DFT-r2SCAN predicts that CH2O2 in Pna2_1 has a volume of 9.8 A^3/atom. BEEF-vdW gives H_i in Pd2Ni2MgSc4 in I4/mmm an E_bind (single H interstitial) of 0.85 eV, a relaxation volume Ω_rel of an interstitial hydrogen atom of 1.3 Å³ and a net cell magnetic moment change ΔM for one added H atom of 0.00 μ_B. r2SCAN+U gives SrNiF6 in R-3m a magnetic moment of 0.00 μ_B/atom. DFT-PBE predicts that the (0 0 1) face of Os4AcCsP4 in P4/mmm has a surface energy of 0.26 J/m². DFT-r2SCAN gives ZrBeTe in I4/mmm an E_f of -0.16 eV atom⁻¹. Our DFT code (r2SCAN) gives BAs doped to 10^19.4 cm⁻³ with beryllium, grown at 900 °C in 10^−3 bar of hydrogen with the anion chemical potential a fraction 0.5 of the way from the anion-poor to the anion-rich limit, and subsequently annealed at 575 °C (remark: in holes, at the solubility limit) a log10 of the doping limit in cm⁻³ of 19.52. r2SCAN+rVV10 gives CdBi2O6 in P-31m an E_f of -1.02 eV atom⁻¹. VASP (PBEsol) predicts that a crystal of CuAlO2 with magnesium doping of 10^17.6 per cm³, thermally annealed at 550 °C following 1100 °C growth at anion share 0.6 and copper share 0 under hydrogen at 10^−0.5 bar (remark: hydrogen from H2 or its compound with the anion, whichever gives it the lower chemical potential; in holes, at the solubility limit) has a log10 of the doping limit in cm⁻³ of 20.67. DFT-r2SCAN predicts that barringerite (diiron phosphide) has a magnetic moment of 1.04 μ_B/atom. Measurements on Fe2P (P-62m) find a saturation moment per atom of 0.98 μB (hexagonal). DFT-r2SCAN gives Rh2SnGe in P21/c a magnetic moment of 0.00 μ_B/atom. DFT-r2SCAN predicts that the (1 0 0) face of delta-titanium nitride has an activation barrier Ea for dissociative adsorption of H2(g) calculated with the r2SCAN functional of 0.82 eV, a ΔE‡_diss(H2*, r²SCAN) of 0.90 eV, a transition-state energy ETS for dissociative adsorption of H2 (r²SCAN) of 0.82 eV, a non-dissociative H2 adsorption energy with the r2SCAN functional of -0.08 eV and a dissociative chemisorption energy of H2 with fragments on neighbouring sites at the r²SCAN level of 0.74 eV. DFT-r2SCAN predicts that ZrScF7 in P4_2nm has a magnetic moment of 0.00 μ_B/atom.